Computed values

With r2SCAN, we obtain for ordered TiGe0.25Si0.75 [P21/m] a resistivity at 300 K of 25.0 μΩ cm.